Calculated properties

At the transition-state theory on r2SCAN+rVV10 level, a Rh monomer at a close-packed step on Cu(100) (remark: this method missed its lab check on barriers; the adatom is metastable, as it's lower once it enters or rearranges the surface) shows a periphery-diffusion hopping rate per path along the foot of the step at 25 °C of 17000 s⁻¹, a periphery-diffusion hopping rate per path along the foot of the step at 100 °C of 810000 s⁻¹, a periphery-diffusion hopping rate per path along the foot of the step at 250 °C of 6.4e+07 s⁻¹ and a periphery-diffusion hopping rate per path along the foot of the step at 400 °C of 7.3e+08 s⁻¹. At the transition-state theory on r2SCAN+rVV10 with PBEsol's prefactor level, a single adsorbed Ru atom at a B step on Ru(0001) with a triangular microfacet and an ordered Al in every third edge site (remark: this method missed its lab check on barriers; the program warned about an electronic state; functionals disagree on its spin; the slab's magnetism may be an artefact; the added element's arrangement is assumed) shows a periphery-diffusion hopping rate per path along the foot of the step at 25 °C of 0.36 s⁻¹, a periphery-diffusion hopping rate per path along the foot of the step at 100 °C of 120 s⁻¹, a periphery-diffusion hopping rate per path along the foot of the step at 250 °C of 96000 s⁻¹ and a periphery-diffusion hopping rate per path along the foot of the step at 400 °C of 3.8e+06 s⁻¹. At the transition-state theory on RPBE with PBEsol's prefactor level, a single Rh adatom at a B-type step on Rh(111) with 50% Ru in the edge row, at every other site (remark: the same calculation in r2SCAN+rVV10 missed its lab check on barriers; the added element's arrangement is assumed) shows a periphery-diffusion hopping rate per path along the foot of the step at 25 °C of 2.0 s⁻¹, a periphery-diffusion hopping rate per path along the foot of the step at 100 °C of 500 s⁻¹, a periphery-diffusion hopping rate per path along the foot of the step at 250 °C of 270000 s⁻¹ and a periphery-diffusion hopping rate per path along the foot of the step at 400 °C of 8.9e+06 s⁻¹.